First-principles data

- Ni2CoSe4 (Cm): r²SCAN+rVV10 Drude plasma frequency for E ∥ a 3.03 eV, b-axis plasma frequency 3.26 eV, c-axis plasma frequency 2.75 eV, free-carrier plasma frequency along the direction where it is highest 3.26 eV